Computed values

| Formula | Space group | expt. | Method | Result |
|---|---|---|---|---|
| tetragonal CoNi$_{4}$Al$_{5}$ | #123 | - | MEAM (force field) | minimum optical phonon frequency ω$_{min}$ at the Γ point (imaginary modes negative) 96.42 1/cm |
| rhombohedral InAlO$_{3}$ | #161 | - | PBEsol | minimum optical phonon frequency ω$_{min}$ at the Γ point (imaginary modes negative) 144.9 1/cm; average ε$_{∞}$ 4.213 |
| PbGeO3 | C2/m | PbGeO3 (phase not stated): refractive index = 2.042 (mean index) | PBEsol | minimum optical phonon frequency ω$_{min}$ at the Γ point (imaginary modes negative) 49.76 1/cm; average ε$_{∞}$ 6.415; long-wavelength refractive index n$_{∞}$ averaged over polarisation directions 2.533 |
| WGeSi | Fmm2 | - | MACE-MPA-0 (machine-learned potential) | minimum optical phonon frequency ω$_{min}$ at the Γ point (imaginary modes negative) 105.3 1/cm |
| hexagonal CrMoN$_{2}$ | #194 | - | PET-OMat-S (machine-learned potential) | minimum optical phonon frequency ω$_{min}$ at the Γ point (imaginary modes negative) 106.1 1/cm |
| monoclinic Nb$_{4}$CN | #11 | - | PET-OMAD-S (machine-learned potential) | minimum optical phonon frequency ω$_{min}$ at the Γ point (imaginary modes negative) 98.85 1/cm |
| hexagonal Cu$_{2}$SnBi | #187 | - | PBEsol | minimum optical phonon frequency ω$_{min}$ at the Γ point (imaginary modes negative) 87.79 1/cm |
| trigonal YScAlN$_{3}$ | #156 | - | PBEsol | minimum optical phonon frequency ω$_{min}$ at the Γ point (imaginary modes negative) 146.6 1/cm |
| trigonal Cd$_{2}$HgS$_{2}$Te | #156 | - | PBEsol | minimum optical phonon frequency ω$_{min}$ at the Γ point (imaginary modes negative) 21.79 1/cm |
| monoclinic BaSrCuO$_{3}$ | #12 | - | MACE-MPA-0 (machine-learned potential) | minimum optical phonon frequency ω$_{min}$ at the Γ point (imaginary modes negative) 69.73 1/cm |
| Ta₂WCN₂ | Amm2 | - | MACE-MPA-0 (machine-learned potential) | minimum optical phonon frequency ω$_{min}$ at the Γ point (imaginary modes negative) 102.9 1/cm |
| InGa4As5 | Imm2 | - | LDA | minimum optical phonon frequency ω$_{min}$ at the Γ point (imaginary modes negative) 51.21 1/cm |
| trigonal ordered In$_{0.5}$Ga$_{0.5}$Bi | #156 | - | PBE | minimum optical phonon frequency ω$_{min}$ at the Γ point (imaginary modes negative) 21.49 1/cm |
| Li2ZnSi3 | P3m1 | - | PET-OMat-S (machine-learned potential) | minimum optical phonon frequency ω$_{min}$ at the Γ point (imaginary modes negative) 122.7 1/cm |
| rhombohedral NaBiSSe | #160 | - | PET-MAD-S 1.6 (machine-learned potential) | minimum optical phonon frequency ω$_{min}$ at the Γ point (imaginary modes negative) 72.80 1/cm |
| tetragonal Zr$_{2}$TaC$_{2}$N | #139 | - | PET-MAD-S 1.6 (machine-learned potential) | minimum optical phonon frequency ω$_{min}$ at the Γ point (imaginary modes negative) 113.5 1/cm |
| orthorhombic TiMnSi$_{2}$ | #31 | - | PET-OMat-S (machine-learned potential) | minimum optical phonon frequency ω$_{min}$ at the Γ point (imaginary modes negative) 130.0 1/cm |
| tetragonal Mn$_{2}$CoNi | #123 | - | PET-OMat-S (machine-learned potential) | minimum optical phonon frequency ω$_{min}$ at the Γ point (imaginary modes negative) 182.9 1/cm |
| Ti3MoN2 | Imm2 | - | PET-OMat-S (machine-learned potential) | minimum optical phonon frequency ω$_{min}$ at the Γ point (imaginary modes negative) 156.1 1/cm |
| orthorhombic Y$_{2}$Mn$_{2}$AlSb | #38 | - | PBEsol | minimum optical phonon frequency ω$_{min}$ at the Γ point (imaginary modes negative) 102.3 1/cm |
| orthorhombic TiWO$_{5}$ | #31 | - | PBEsol | minimum optical phonon frequency ω$_{min}$ at the Γ point (imaginary modes negative) 23.48 1/cm |
| AuCuSn2 | Pnnm | - | PBEsol | minimum optical phonon frequency ω$_{min}$ at the Γ point (imaginary modes negative) 29.21 1/cm |
| hexagonal ordered W$_{0.25}$Mo$_{0.75}$N | #187 | - | PBEsol | minimum optical phonon frequency ω$_{min}$ at the Γ point (imaginary modes negative) 112.9 1/cm |
| RhPtNiAl3 | Amm2 | - | MACE-MPA-0 (machine-learned potential) | minimum optical phonon frequency ω$_{min}$ at the Γ point (imaginary modes negative) 79.02 1/cm |